{"formula": "bare Ru(0001)", "case": "bis(ethylcyclopentadienyl)ruthenium adsorbed on a full inhibitor layer of (dimethylamino)dimethyl(3,3,3-trifluoropropyl)silane (bound by SiMe2(C2H4CF3)(NMe2) → SiC7H15NF3* + ½ H2; 1.9 per nm²), less one molecule per cell,, 1.57 nm² cell", "xc": "transition-state theory on rev-vdW-DF2//r2SCAN+rVV10", "remark": "not checked against measurements; with estimated vibrations", "Arrhenius activation energy of molecular desorption (250 °C) [eV]": 1.63, "log10 of the rate constant of molecular desorption in s⁻¹ (150 °C)": -0.9, "log10 of the rate constant of molecular desorption in s⁻¹ (250 °C)": 2.8, "log10 of the rate constant of molecular desorption in s⁻¹ (350 °C)": 5.3}